DFT results

Pd12Au3In [P4/mmm] was studied in r²SCAN, where its volume per atom equals 15.6 Å³/atom.
SrRhAl4 [Pmma] was studied in r²SCAN, where its principal EFG component V_zz at the Sr site equals -4.09 ×10²¹ V/m², its EFG asymmetry parameter η at the Sr site equals 0.89, its absolute value of eQV_zz/h at the strontium nucleus equals 30.2 MHz, its highest NQR transition frequency for Sr equals 4.69 MHz, its principal EFG component V_zz at the Rh site equals 1.86 ×10²¹ V/m² and its EFG asymmetry parameter η at the Rh site equals 0.43.